Calculated properties

According to HSE06, CsTlHgS2 (P2/c) has a calculated band gap of 2.0 eV.
According to r2SCAN, PdRhO4 (P21/c, no. 14) has a calculated band gap of 0.0 eV.
At the r2SCAN level, Ca5Ga (P4/mmm, no. 123) shows a calculated band gap of 0.0 eV.
According to HSE06, K2NpI6 (R-3) has a calculated band gap of 2.4 eV.
At the HSE06 level, K3GdF6 (P21/c, no. 14) shows a calculated band gap of 8.3 eV.
At the HSE06 level, Ra2CaCu2HgO6 (P4/mmm, no. 123) shows a calculated band gap of 1.6 eV.
According to r²SCAN+rVV10, ZnInGaTe2Se2 (C2, no. 5) has a calculated band gap of 1.3 eV.
At the HSE06 level, Na2Pb2MgO6 (C2/m, no. 12) shows a calculated band gap of 2.7 eV.
At the HSE06 level, CrThN2 (P4/mmm) shows a calculated band gap of 0.0 eV.
At the r2SCAN level, Y3Ag (Pnma, no. 62) shows a calculated band gap of 0.0 eV.
According to GW (G0W0 from r²SCAN), CdAlBiTe (R3m, no. 160) has a calculated band gap of 0.8 eV.
According to r2SCAN, KBaAu3H6 (R3) has a calculated band gap of 2.8 eV.